Task: estimate the DFT (PBE) result for orthorhombic Mg1 P2 Si1 in Pna21, no. 33.
Answer: E_form -0.45 eV per atom

Q: What does DFT (PBE) give for the (11-20) surface of Zr2PtNiSn2 in R3m (8.9 Å film)?
A: The work function is 4.04 eV.

Q: What does DFT (PBE) give for a (110) film of Nb (about 9 Å thick, with Ag for the outermost Nb)?
A: The mean NN distance is 2.803 Å, the vertical distance between the top and bottom atoms is 6.940 Å and the nearest-neighbour distance from a substitution site to the rest of the slab is 2.891 Å.

Task: estimate the DFT (r2SCAN) result for a (010)-oriented monoclinic As1 In3 P1 Sb1 surface in Cm, no. 8 (6.6 Å thick film).
Answer: E_vac − E_CBM 4.42 eV